compound  symmetry  system  experiment  theory  result
trigonal LaCoPoO₆  #149  (0001) biaxial strain, ε = +4.5%  -  WC  theoretical smallest direct gap 0.851 eV
monoclinic titanium triselenide  #11  -  -  HSE06+D3(BJ)  theoretical smallest direct gap 0.735 eV
tetragonal ScGaAlN₃  #107  2.5 GPa  -  MN12-L  theoretical smallest direct gap 1.592 eV
monoclinic Pt₂Ge₂TeS  #4  20 GPa  -  HSE  theoretical smallest direct gap 1.364 eV
orthorhombic stannic oxide  #61  (001) biaxial strain, ε = +1.5%  unstrained SnO2 (P42/mnm): band gap = 3.6 eV (bulk)  HSE  theoretical smallest direct gap 2.449 eV; energy difference ΔE with respect to the unstrained lattice -0.250 meV atom⁻¹; mean in-plane stress (negative in compression) -2.187 GPa
rhombohedral Ga₃PO₇  #160  -  -  r²SCAN  theoretical smallest direct gap 4.222 eV
zincblende cadmium(II) telluride  -  uniaxial strain ε = +1% along [111]  unstrained CdTe (β, F-43m): band gap = 1.44 eV (300 K)  LDA  theoretical smallest direct gap 0.371 eV
trigonal Sn₂TiS₃Se₃  #156  1 GPa  -  rVV10  theoretical smallest direct gap 0.346 eV